Simulation summary

ordered Mg$_{0.5}$Cd$_{0.5}$Ni [Fm$\bar{3}$m] was studied in a learned potential, quasi-harmonic to first order, on a structure that the potential relaxed and DFT didn't, where its mean linear thermal expansivity at 300 K calculated with a machine-learned force field (MLFF) equals 16.0 ×10⁻⁶ K⁻¹, its linear thermal expansivity α averaged over 300–1000 K with a machine-learned force field equals 16.7 ×10⁻⁶ K⁻¹, its MLIP-predicted mode-averaged Gruneisen parameter at T = 300 K equals 1.88, its (∂P/∂T)_V at 300 K from a machine-learned interatomic potential equals 5.11 MPa/K, its linear thermal expansion coefficient along the a axis at 300 K from a machine-learning potential equals 16.0 ×10⁻⁶ K⁻¹ and its MLIP-predicted axial thermal expansion coefficient α$_b$ at 300 K equals 16.0 ×10⁻⁶ K⁻¹.

Within a learned potential, quasi-harmonic to first order, on a structure that the potential relaxed and DFT didn't, Ca4Ga6O13 [I-43m] is found to have a mean linear thermal expansivity at 300 K calculated with a machine-learned force field (MLFF) of -0.7 ×10⁻⁶ K⁻¹, a linear thermal expansivity α averaged over 300–1000 K with a machine-learned force field of 0.7 ×10⁻⁶ K⁻¹, a MLIP-predicted mode-averaged Gruneisen parameter at T = 300 K of -0.10, a (∂P/∂T)_V at 300 K from a machine-learned interatomic potential of -0.20 MPa/K, a linear thermal expansion coefficient along the a axis at 300 K from a machine-learning potential of -0.7 ×10⁻⁶ K⁻¹ and a MLIP-predicted axial thermal expansion coefficient α$_b$ at 300 K of -0.7 ×10⁻⁶ K⁻¹.

intermetallic LiLaMg$_2$ [F$\bar{4}$3m] was studied in a learned potential, quasi-harmonic to first order, on a structure that the potential relaxed and DFT didn't, where its mean linear thermal expansivity at 300 K calculated with a machine-learned force field (MLFF) equals 21.5 ×10⁻⁶ K⁻¹, its MLIP-predicted mode-averaged Gruneisen parameter at T = 300 K equals 1.29, its (∂P/∂T)_V at 300 K from a machine-learned interatomic potential equals 1.97 MPa/K, its linear thermal expansion coefficient along the a axis at 300 K from a machine-learning potential equals 21.5 ×10⁻⁶ K⁻¹, its MLIP-predicted axial thermal expansion coefficient α$_b$ at 300 K equals 21.5 ×10⁻⁶ K⁻¹ and its thermal expansion coefficient along the c axis at 300 K from a machine-learned potential equals 21.5 ×10⁻⁶ K⁻¹.

Within a learned potential, quasi-harmonic to first order, on a structure that the potential relaxed and DFT didn't, intermetallic LiNd$_4$Ga$_6$Al$_6$ [Im$\bar{3}$m] is found to have a mean linear thermal expansivity at 300 K calculated with a machine-learned force field (MLFF) of 15.4 ×10⁻⁶ K⁻¹, a linear thermal expansivity α averaged over 300–1000 K with a machine-learned force field of 16.2 ×10⁻⁶ K⁻¹, a MLIP-predicted mode-averaged Gruneisen parameter at T = 300 K of 1.59, a (∂P/∂T)_V at 300 K from a machine-learned interatomic potential of 3.10 MPa/K, a linear thermal expansion coefficient along the a axis at 300 K from a machine-learning potential of 15.4 ×10⁻⁶ K⁻¹ and a MLIP-predicted axial thermal expansion coefficient α$_b$ at 300 K of 15.4 ×10⁻⁶ K⁻¹.

yttrium copper gallium oxide (Y$_2$Cu$_3$GaO$_6$) [C2/m] was studied in a learned potential, quasi-harmonic to first order, on a structure that the potential relaxed and DFT didn't, where its mean linear thermal expansivity at 300 K calculated with a machine-learned force field (MLFF) equals 3.3 ×10⁻⁶ K⁻¹, its linear thermal expansivity α averaged over 300–1000 K with a machine-learned force field equals 4.6 ×10⁻⁶ K⁻¹, its MLIP-predicted mode-averaged Gruneisen parameter at T = 300 K equals 0.54 and its (∂P/∂T)_V at 300 K from a machine-learned interatomic potential equals 1.30 MPa/K.

Within a learned potential, quasi-harmonic to first order, on a structure that the potential relaxed and DFT didn't, intermetallic NiCd [Fd$\bar{3}$m] is found to have a mean linear thermal expansivity at 300 K calculated with a machine-learned force field (MLFF) of 15.5 ×10⁻⁶ K⁻¹, a linear thermal expansivity α averaged over 300–1000 K with a machine-learned force field of 16.0 ×10⁻⁶ K⁻¹, a MLIP-predicted mode-averaged Gruneisen parameter at T = 300 K of 1.88, a (∂P/∂T)_V at 300 K from a machine-learned interatomic potential of 4.92 MPa/K, a linear thermal expansion coefficient along the a axis at 300 K from a machine-learning potential of 15.5 ×10⁻⁶ K⁻¹ and a MLIP-predicted axial thermal expansion coefficient α$_b$ at 300 K of 15.5 ×10⁻⁶ K⁻¹.

Within a learned potential, quasi-harmonic to first order, on a structure that the potential relaxed and DFT didn't, titanium oxide (Ti$_2$O$_3$) [R$\bar{3}$c] is found to have a mean linear thermal expansivity at 300 K calculated with a machine-learned force field (MLFF) of 5.1 ×10⁻⁶ K⁻¹, a linear thermal expansivity α averaged over 300–1000 K with a machine-learned force field of 6.5 ×10⁻⁶ K⁻¹, a MLIP-predicted mode-averaged Gruneisen parameter at T = 300 K of 1.10, a (∂P/∂T)_V at 300 K from a machine-learned interatomic potential of 3.28 MPa/K, a linear thermal expansion coefficient along the a axis at 300 K from a machine-learning potential of 1.4 ×10⁻⁶ K⁻¹ and a MLIP-predicted axial thermal expansion coefficient α$_b$ at 300 K of 1.4 ×10⁻⁶ K⁻¹. Experimentally, it has a linear thermal expansion coefficient of 26 10⁻⁶/K (along c, 283 to 333 K) and a Grüneisen parameter of 1.13.

cesium calcium cadmium fluoride (Cs$_2$CaCdF$_6$) [Fm$\bar{3}$m] was studied in a learned potential, quasi-harmonic to first order, on a structure that the potential relaxed and DFT didn't, where its mean linear thermal expansivity at 300 K calculated with a machine-learned force field (MLFF) equals 14.4 ×10⁻⁶ K⁻¹, its linear thermal expansivity α averaged over 300–1000 K with a machine-learned force field equals 15.6 ×10⁻⁶ K⁻¹, its MLIP-predicted mode-averaged Gruneisen parameter at T = 300 K equals 1.24, its (∂P/∂T)_V at 300 K from a machine-learned interatomic potential equals 2.62 MPa/K, its linear thermal expansion coefficient along the a axis at 300 K from a machine-learning potential equals 14.4 ×10⁻⁶ K⁻¹ and its MLIP-predicted axial thermal expansion coefficient α$_b$ at 300 K equals 14.4 ×10⁻⁶ K⁻¹.

Within a learned potential, quasi-harmonic to first order, on a structure that the potential relaxed and DFT didn't, manganese cobalt arsenide (Mn$_3$Co$_4$As$_4$) [P$\bar{4}$3m] is found to have a mean linear thermal expansivity at 300 K calculated with a machine-learned force field (MLFF) of 12.8 ×10⁻⁶ K⁻¹, a linear thermal expansivity α averaged over 300–1000 K with a machine-learned force field of 13.6 ×10⁻⁶ K⁻¹, a MLIP-predicted mode-averaged Gruneisen parameter at T = 300 K of 1.60, a (∂P/∂T)_V at 300 K from a machine-learned interatomic potential of 4.07 MPa/K, a linear thermal expansion coefficient along the a axis at 300 K from a machine-learning potential of 12.8 ×10⁻⁶ K⁻¹ and a MLIP-predicted axial thermal expansion coefficient α$_b$ at 300 K of 12.8 ×10⁻⁶ K⁻¹.

Within a learned potential, quasi-harmonic to first order, on a structure that the potential relaxed and DFT didn't, MgAs4 [P21/c] is found to have a mean linear thermal expansivity at 300 K calculated with a machine-learned force field (MLFF) of 9.3 ×10⁻⁶ K⁻¹, a linear thermal expansivity α averaged over 300–1000 K with a machine-learned force field of 9.9 ×10⁻⁶ K⁻¹, a MLIP-predicted mode-averaged Gruneisen parameter at T = 300 K of 0.88 and a (∂P/∂T)_V at 300 K from a machine-learned interatomic potential of 1.47 MPa/K.

Within a learned potential, quasi-harmonic to first order, on a structure that the potential relaxed and DFT didn't, B4 N1 Sc2 Ti1 [R$\bar{3}$m] is found to have a mean linear thermal expansivity at 300 K calculated with a machine-learned force field (MLFF) of 5.8 ×10⁻⁶ K⁻¹, a linear thermal expansivity α averaged over 300–1000 K with a machine-learned force field of 7.8 ×10⁻⁶ K⁻¹, a MLIP-predicted mode-averaged Gruneisen parameter at T = 300 K of 1.36, a (∂P/∂T)_V at 300 K from a machine-learned interatomic potential of 3.72 MPa/K, a linear thermal expansion coefficient along the a axis at 300 K from a machine-learning potential of 4.9 ×10⁻⁶ K⁻¹ and a MLIP-predicted axial thermal expansion coefficient α$_b$ at 300 K of 4.9 ×10⁻⁶ K⁻¹.

As1 O6 Pt1 Y1 [P312] was studied in a learned potential, quasi-harmonic to first order, on a structure that the potential relaxed and DFT didn't, where its mean linear thermal expansivity at 300 K calculated with a machine-learned force field (MLFF) equals 3.4 ×10⁻⁶ K⁻¹, its linear thermal expansivity α averaged over 300–1000 K with a machine-learned force field equals 4.7 ×10⁻⁶ K⁻¹, its MLIP-predicted mode-averaged Gruneisen parameter at T = 300 K equals 0.72, its (∂P/∂T)_V at 300 K from a machine-learned interatomic potential equals 1.78 MPa/K, its linear thermal expansion coefficient along the a axis at 300 K from a machine-learning potential equals 3.1 ×10⁻⁶ K⁻¹ and its MLIP-predicted axial thermal expansion coefficient α$_b$ at 300 K equals 3.1 ×10⁻⁶ K⁻¹.

Within a learned potential, quasi-harmonic to first order, on a structure that the potential relaxed and DFT didn't, strontium hafnium oxide (SrHfO$_3$) [Pnma] is found to have a mean linear thermal expansivity at 300 K calculated with a machine-learned force field (MLFF) of 7.4 ×10⁻⁶ K⁻¹, a linear thermal expansivity α averaged over 300–1000 K with a machine-learned force field of 8.4 ×10⁻⁶ K⁻¹, a MLIP-predicted mode-averaged Gruneisen parameter at T = 300 K of 1.49, a (∂P/∂T)_V at 300 K from a machine-learned interatomic potential of 3.71 MPa/K, a linear thermal expansion coefficient along the a axis at 300 K from a machine-learning potential of 1.7 ×10⁻⁶ K⁻¹ and a MLIP-predicted axial thermal expansion coefficient α$_b$ at 300 K of 9.4 ×10⁻⁶ K⁻¹. In the lab, it shows a linear thermal expansion coefficient of 11.3 10⁻⁶/K (mean coefficient, undoped, dilatometry and HT-XRD) and a linear thermal expansion coefficient of 11.3 10⁻⁶/K (orthorhombic perovskite, ceramic, 300 to 1100 K, average linear, high-temperature X-ray diffraction).

titanium silver carbide (Ti$_4$Ag$_9$C$_3$) [R$\bar{3}$m] was studied in a learned potential, quasi-harmonic to first order, on a structure that the potential relaxed and DFT didn't, where its mean linear thermal expansivity at 300 K calculated with a machine-learned force field (MLFF) equals 14.0 ×10⁻⁶ K⁻¹, its MLIP-predicted mode-averaged Gruneisen parameter at T = 300 K equals 2.16, its (∂P/∂T)_V at 300 K from a machine-learned interatomic potential equals 5.18 MPa/K, its linear thermal expansion coefficient along the a axis at 300 K from a machine-learning potential equals 11.8 ×10⁻⁶ K⁻¹, its MLIP-predicted axial thermal expansion coefficient α$_b$ at 300 K equals 11.8 ×10⁻⁶ K⁻¹ and its thermal expansion coefficient along the c axis at 300 K from a machine-learned potential equals 18.4 ×10⁻⁶ K⁻¹.

Within a learned potential, quasi-harmonic to first order, on a structure that the potential relaxed and DFT didn't, barium cerium oxide (Ba$_6$CeO$_8$) [Fm$\bar{3}$m] is found to have a mean linear thermal expansivity at 300 K calculated with a machine-learned force field (MLFF) of 10.8 ×10⁻⁶ K⁻¹, a linear thermal expansivity α averaged over 300–1000 K with a machine-learned force field of 11.5 ×10⁻⁶ K⁻¹, a MLIP-predicted mode-averaged Gruneisen parameter at T = 300 K of 1.42, a (∂P/∂T)_V at 300 K from a machine-learned interatomic potential of 2.49 MPa/K, a linear thermal expansion coefficient along the a axis at 300 K from a machine-learning potential of 10.8 ×10⁻⁶ K⁻¹ and a MLIP-predicted axial thermal expansion coefficient α$_b$ at 300 K of 10.8 ×10⁻⁶ K⁻¹.

Within a learned potential, quasi-harmonic to first order, on a structure that the potential relaxed and DFT didn't, beryllium gallium oxide (BeGa$_2$O$_4$) [I$\bar{4}$2d] is found to have a mean linear thermal expansivity at 300 K calculated with a machine-learned force field (MLFF) of 2.4 ×10⁻⁶ K⁻¹, a linear thermal expansivity α averaged over 300–1000 K with a machine-learned force field of 4.3 ×10⁻⁶ K⁻¹, a MLIP-predicted mode-averaged Gruneisen parameter at T = 300 K of 0.40, a (∂P/∂T)_V at 300 K from a machine-learned interatomic potential of 1.10 MPa/K, a linear thermal expansion coefficient along the a axis at 300 K from a machine-learning potential of 2.3 ×10⁻⁶ K⁻¹ and a MLIP-predicted axial thermal expansion coefficient α$_b$ at 300 K of 2.3 ×10⁻⁶ K⁻¹.

intermetallic Ca$_4$PtGa$_{12}$ [Im$\bar{3}$m] was studied in a learned potential, quasi-harmonic to first order, on a structure that the potential relaxed and DFT didn't, where its mean linear thermal expansivity at 300 K calculated with a machine-learned force field (MLFF) equals 20.6 ×10⁻⁶ K⁻¹, its MLIP-predicted mode-averaged Gruneisen parameter at T = 300 K equals 1.84, its (∂P/∂T)_V at 300 K from a machine-learned interatomic potential equals 3.78 MPa/K, its linear thermal expansion coefficient along the a axis at 300 K from a machine-learning potential equals 20.6 ×10⁻⁶ K⁻¹, its MLIP-predicted axial thermal expansion coefficient α$_b$ at 300 K equals 20.6 ×10⁻⁶ K⁻¹ and its thermal expansion coefficient along the c axis at 300 K from a machine-learned potential equals 20.6 ×10⁻⁶ K⁻¹.

Within a learned potential, quasi-harmonic to first order, on a structure that the potential relaxed and DFT didn't, intermetallic LiErPdSn [F$\bar{4}$3m] is found to have a mean linear thermal expansivity at 300 K calculated with a machine-learned force field (MLFF) of 13.2 ×10⁻⁶ K⁻¹, a linear thermal expansivity α averaged over 300–1000 K with a machine-learned force field of 13.8 ×10⁻⁶ K⁻¹, a MLIP-predicted mode-averaged Gruneisen parameter at T = 300 K of 1.77, a (∂P/∂T)_V at 300 K from a machine-learned interatomic potential of 3.73 MPa/K, a linear thermal expansion coefficient along the a axis at 300 K from a machine-learning potential of 13.2 ×10⁻⁶ K⁻¹ and a MLIP-predicted axial thermal expansion coefficient α$_b$ at 300 K of 13.2 ×10⁻⁶ K⁻¹.

Within a learned potential, quasi-harmonic to first order, on a structure that the potential relaxed and DFT didn't, Mo2RuAl4B2 [Pmmn] is found to have a mean linear thermal expansivity at 300 K calculated with a machine-learned force field (MLFF) of 7.4 ×10⁻⁶ K⁻¹, a linear thermal expansivity α averaged over 300–1000 K with a machine-learned force field of 8.6 ×10⁻⁶ K⁻¹, a MLIP-predicted mode-averaged Gruneisen parameter at T = 300 K of 1.64, a (∂P/∂T)_V at 300 K from a machine-learned interatomic potential of 4.41 MPa/K, a linear thermal expansion coefficient along the a axis at 300 K from a machine-learning potential of 5.6 ×10⁻⁶ K⁻¹ and a MLIP-predicted axial thermal expansion coefficient α$_b$ at 300 K of 7.4 ×10⁻⁶ K⁻¹.

HfGeO4 [I41/a] was studied in a learned potential, quasi-harmonic to first order, on a structure that the potential relaxed and DFT didn't, where its mean linear thermal expansivity at 300 K calculated with a machine-learned force field (MLFF) equals 4.2 ×10⁻⁶ K⁻¹, its linear thermal expansivity α averaged over 300–1000 K with a machine-learned force field equals 5.5 ×10⁻⁶ K⁻¹, its MLIP-predicted mode-averaged Gruneisen parameter at T = 300 K equals 1.08, its (∂P/∂T)_V at 300 K from a machine-learned interatomic potential equals 3.06 MPa/K, its linear thermal expansion coefficient along the a axis at 300 K from a machine-learning potential equals 3.2 ×10⁻⁶ K⁻¹ and its MLIP-predicted axial thermal expansion coefficient α$_b$ at 300 K equals 3.2 ×10⁻⁶ K⁻¹.

Within a learned potential, quasi-harmonic to first order, on a structure that the potential relaxed and DFT didn't, nickel manganese nitride (NiMn$_5$N$_5$) [P4/mmm] is found to have a mean linear thermal expansivity at 300 K calculated with a machine-learned force field (MLFF) of 12.8 ×10⁻⁶ K⁻¹, a linear thermal expansivity α averaged over 300–1000 K with a machine-learned force field of 14.9 ×10⁻⁶ K⁻¹, a MLIP-predicted mode-averaged Gruneisen parameter at T = 300 K of 1.67, a (∂P/∂T)_V at 300 K from a machine-learned interatomic potential of 5.92 MPa/K, a linear thermal expansion coefficient along the a axis at 300 K from a machine-learning potential of 14.7 ×10⁻⁶ K⁻¹ and a MLIP-predicted axial thermal expansion coefficient α$_b$ at 300 K of 14.7 ×10⁻⁶ K⁻¹.

Within a learned potential, quasi-harmonic to first order, on a structure that the potential relaxed and DFT didn't, Be3SiO5 [P21] is found to have a mean linear thermal expansivity at 300 K calculated with a machine-learned force field (MLFF) of 4.4 ×10⁻⁶ K⁻¹, a linear thermal expansivity α averaged over 300–1000 K with a machine-learned force field of 7.2 ×10⁻⁶ K⁻¹, a MLIP-predicted mode-averaged Gruneisen parameter at T = 300 K of 0.76 and a (∂P/∂T)_V at 300 K from a machine-learned interatomic potential of 2.05 MPa/K.

Within a learned potential, quasi-harmonic to first order, on a structure that the potential relaxed and DFT didn't, titanium copper boride (Ti$_2$Cu$_2$B$_3$) [Cmcm] is found to have a mean linear thermal expansivity at 300 K calculated with a machine-learned force field (MLFF) of 8.5 ×10⁻⁶ K⁻¹, a linear thermal expansivity α averaged over 300–1000 K with a machine-learned force field of 10.0 ×10⁻⁶ K⁻¹, a MLIP-predicted mode-averaged Gruneisen parameter at T = 300 K of 1.64, a (∂P/∂T)_V at 300 K from a machine-learned interatomic potential of 4.84 MPa/K, a linear thermal expansion coefficient along the a axis at 300 K from a machine-learning potential of 9.1 ×10⁻⁶ K⁻¹ and a MLIP-predicted axial thermal expansion coefficient α$_b$ at 300 K of 10.4 ×10⁻⁶ K⁻¹.

intermetallic YReCo [Imma] was studied in a learned potential, quasi-harmonic to first order, on a structure that the potential relaxed and DFT didn't, where its mean linear thermal expansivity at 300 K calculated with a machine-learned force field (MLFF) equals 7.8 ×10⁻⁶ K⁻¹, its linear thermal expansivity α averaged over 300–1000 K with a machine-learned force field equals 8.1 ×10⁻⁶ K⁻¹, its MLIP-predicted mode-averaged Gruneisen parameter at T = 300 K equals 1.45, its (∂P/∂T)_V at 300 K from a machine-learned interatomic potential equals 3.36 MPa/K, its linear thermal expansion coefficient along the a axis at 300 K from a machine-learning potential equals 10.4 ×10⁻⁶ K⁻¹ and its MLIP-predicted axial thermal expansion coefficient α$_b$ at 300 K equals 7.2 ×10⁻⁶ K⁻¹.